Compound	System	Functional	Remark	Shortest bond from adsorbate Zr to surface H [Å]	Shortest hydrogen bond (O-H···N, from the surface's H to the acceptor) [Å]	Largest change in Zr-N bond length on adsorption [Å]	Largest change in C-N bond length on adsorption [Å]
Zr(NMe2)4 adsorbed on α-cristobalite SiO2(101) with 4.9 single silanols per nm²	0.61 intact molecules per nm²	r2SCAN+rVV10	at best metastable, as a reacted form is lower in r2SCAN+rVV10	2.71	1.69	0.058	0.018